{"formula": "BCl3(ads) on clean Al(111)", "case": "coverage 0.91 per nm², intact", "xc": "r2SCAN+rVV10", "E_def(surface) [eV]": 0.11, "ΔE_def of the adsorbate [eV]": 2.20, "E_int between the deformed adsorbate and surface [eV]": -2.84, "nonlocal vdW term of the adsorption energy [eV]": -0.31, "ΔE_ZPE on adsorption [eV]": -0.02, "ω_max of the adsorbate (harmonic) [cm⁻¹]": 735}
{"formula": "a-InGaZnO (In:Ga:Zn = 4:2:3)", "case": "O vacancy holding one H (charge 0; as H on metal; the missing O was bonded to 2 In and 1 Zn; nearest metals In at 1.8 Å, Zn at 2.0 Å, In at 2.2 Å, In at 3.5 Å and Ga at 3.5 Å)", "xc": "LAK on r2SCAN geometries", "remark": "not checked against measurements; a learned potential made the glass; it may ionize in a larger cell; this form is never the stable one in HSE06", "second-moment width √M2 of the full In, Ga and H ESR hyperfine envelope [mT]": 289.4, "standard deviation of the full EPR spectrum due to In, Ga and H hyperfine splittings excluding the largest-contributing nucleus [mT]": 128.7, "spin-density participation ratio normalised to a cell of about 170 atoms": 0.052}
{"formula": "gaseous Mn(CO)4⁺", "case": "quintet, cation of: tetracarbonylmanganese", "xc": "r2SCAN-D4//ωB97X-D3(BJ)", "remark": "the singlet is spin-contaminated, so the true gap may differ much; a ground state's spin is unsure", "electronic energy of the singlet state with respect to the quintet state [eV]": -0.07}
{"formula": "wurtzite AlN", "case": "boron substituting for nitrogen, charge -2", "xc": "PBEsol", "B–Al distance to the 3 nearest Al neighbors [Å]": 1.92, "longitudinal force constant ΦL(B–Al) for the 3 Al atoms nearest to B [eV/Å²]": 14.9, "4th shortest B–Al interatomic distance [Å]": 1.98, "B–Al stretching force constant for the 4th nearest Al atom [eV/Å²]": 11.0}
{"formula": "gas-phase reaction IrF5 → IrF4 + F", "xc": "a collision-limit estimate on CCSD(T)//PBE0-D3(BJ)", "remark": "not checked against measurements", "log10(k∞,max/s⁻¹) at 200 °C": -1.8, "log10(k∞,max/s⁻¹) at 300 °C": 1.4, "log10(k∞,max/s⁻¹) at 400 °C": 3.6}
{"formula": "reaction cyclo[CH(SiCl3)CHCHCHCH]* → (Cp)* + SiCl3* on Si-terminated NiSi2(111)", "xc": "harmonic transition-state theory on optB88-vdW//rev-vdW-DF2", "remark": "the same calculation in rev-vdW-DF2 missed its lab check on barriers", "log₁₀ of the forward rate constant kf (s⁻¹) at 200 °C": -1.5, "log₁₀ of the forward rate constant kf (s⁻¹) at 300 °C": 1.2, "log₁₀ of the forward rate constant kf (s⁻¹) at 400 °C": 3.0, "log₁₀(k_−1/s⁻¹), reverse step, per site with θ = 1 for each reacting adsorbate, T = 300 °C": -1.9, "reactive sticking coefficient at 300 °C (log10)": -4.7}
{"formula": "m-HfO2", "case": "gold substituting for hafnium, in its lowest form at each charge", "xc": "HSEsol", "remark": "not checked against measurements", "trace of the relaxation volume tensor for q = +2, EF at the VBM [Å³]": -2.4, "trace of the relaxation volume tensor for q = +2, EF at the CBM [Å³]": 1.2}
{"formula": "HfCo3B2", "sg": "P6/mmm", "case": "r2SCAN structure", "xc": "PBEsol", "remark": "the lattice has imaginary phonons at 295 K in one or more functionals", "(ρ₀λ)_a, constant mean free path [×10⁻¹⁶ Ω m²]": 23.2, "c-axis ρ₀λ figure of merit in the constant-mean-free-path approximation [×10⁻¹⁶ Ω m²]": 5.81, "constant-mean-free-path ρλ (harmonic mean over the three principal axes) [×10⁻¹⁶ Ω m²]": 11.6}
{"formula": "bare tungsten(110) versus amorphous SiO2, OH coverage 4.1 nm⁻²", "case": "initial uptake of W(CO)6 with no inhibitor, precursor at 10 Pa", "xc": "transition-state theory on optB88-vdW//r2SCAN+rVV10 (no better than guessing on published processes)", "remark": "r2SCAN+rVV10 missed its lab check on sticking probabilities; first steps on ideal surfaces, not a film's selectivity; one patch of a glass that a learned potential made; the slab has a lower form; this approach missed its lab check on selectivity; uptake on W(110) may be too high", "decadic logarithm of the uptake rate ratio r(W(110))/r(SiO2) at 150 °C": 9.5, "decadic logarithm of the uptake rate ratio r(W(110))/r(SiO2) at 250 °C": 8.5, "decadic logarithm of the uptake rate ratio r(W(110))/r(SiO2) at 350 °C": 7.9}
{"formula": "a-InGaZnO4", "case": "Zn atom (bonded to 4 O; 3.73 Å from the defect) at interstitial H (charge -1; as a hydroxyl; nearest metals Zn at 2.4 Å, Zn at 2.4 Å, Zn at 2.5 Å, In at 2.7 Å and Ga at 2.8 Å)", "xc": "r2SCAN", "remark": "not checked against measurements; a learned potential made the glass; metals trap two of the electrons, and in HSE06 such forms are almost never as stable as charge +1; includes a lasting rearrangement of the glass; without the cell's charged background, about 0.2 eV higher per unit of positive charge; with the core hole its sign may differ", "Zn 1s XPS binding energy shift (initial-state approximation) referenced to the mean of all Zn sites in the defect-free film [eV]": 0.13, "initial-state contribution to the Zn 1s binding energy shift, referenced to the same atom with no defect present [eV]": -0.02}
{"formula": "the reaction Ti(N(CH3)2)2(C2H5)Cl* → Ti(N(CH3)2)2Cl* + C2H5* on Al-terminated Al3Ti(110)", "xc": "rev-vdW-DF2", "remark": "this method missed its lab check", "intrinsic activation energy of the surface step, from the adsorbed reactant [eV]": 0.68}
{"formula": "amorphous Ga2O3", "case": "O atom (bonded to 3 Ga at 1.90 to 2.09 Å), defect-free, quenched sample 4", "xc": "r2SCAN with semicore states", "remark": "such values missed their lab check; a learned potential made the glass", "¹⁷O quadrupolar coupling constant C_Q [MHz]": 4.84}